## Sn2SSe [R3m], S(Se)^0, 28-atom supercell, referenced to the pure elements
PET-MAD-S 1.6 (machine-learned potential) results
remark: doubtful: it includes the strain energy of another functional's geometry
defect formation energy: 0.0 eV